{"compound": "GaBiO4", "space_group": "P3121, trigonal", "method": "GGA-PBE", "unit cell dimension a [Å]": 5.300, "unit-cell edge length c [Å]": 12.54, "theoretical density [g/cc]": 5.598, "mean NN distance [Å]": 1.892, "shortest Bi–neighbor distance in the first coordination shell [Å]": 2.026, "distance from bismuth to the furthest atom in its first coordination sphere [Å]": 2.039}
{"compound": "GeTi2C2Sn", "space_group": "P3m1, trigonal", "method": "PET-MAD-S 1.6 (machine-learned potential)", "c44 [GPa]": 43.32}